Simulation summary

Crystal, Case, Method, Remark, Result
N/Ru(0001) with 4.0 N atoms nm⁻² adsorbed on the originally clean surface, 0.76 nm² surface cell, r2SCAN+rVV10, from a provisional projection, "⟨ICOHP⟩ of intact Ru–Ru back bonds, before modification, surface Ru sites taking up 1 added N -1.57 eV; mean ICOHP per intact Ru–Ru back bond in the modified surface, surface Ru carrying 1 added N -1.43 eV"
"initially bare RuAl(110), after adsorbing 12.0 F per nm²", 1.00 nm² cell, r2SCAN+rVV10, "a rebuilt layer, which a real surface needn't reach; from a provisional projection; r2SCAN+rVV10's magnetism here may be an artefact", "⟨ICOHP⟩ of intact Al–Ru back bonds, before modification, surface Al sites taking up 1 added F -1.80 eV; back-bond strength as mean ICOHP after modification, intact Al–Ru bonds of surface Al bonded to 1 added F -1.85 eV"